| Compound | Case | Method | Remark | Result |
|---|---|---|---|---|
| freestanding HfO2 membrane with (111) faces and 6 cation layers, derived from the monoclinic P21/c polymorph | bare, doped with 1 Al for Hf and 1 interstitial H per 49 Å² cell, dopants in the middle layers | LDA on r²SCAN+rVV10 geometries | not checked against measurements | solution energy (taking up corundum and H2O and giving off monoclinic HfO2) 0.982 eV per Al; magnitude of the change on doping in the vacuum-level step 0.18 eV |
| a free-standing (111) film of 6 cation layers cut from monoclinic (P21/c) ZrO2 | bare, doped with 1 Al for Zr and 1 interstitial H per 49 Å² cell, dopants in the middle layers | PBEsol on r²SCAN+rVV10 geometries | not checked against measurements | solution energy (taking up corundum and H2O and giving off monoclinic ZrO2) 1.010 eV per Al; magnitude of the change on doping in the vacuum-level step 0.16 eV |